{"formula": "monoclinic MgZn₃Ga", "sg": "#11", "xc": "r2SCAN", "volume-normalised absorption cross-section of a small spherical particle in water over 400–700 nm [μm²/μm³]": 6.4, "volume-normalised absorption cross-section of a small spherical particle in water over 700–1350 nm [μm²/μm³]": 2.3}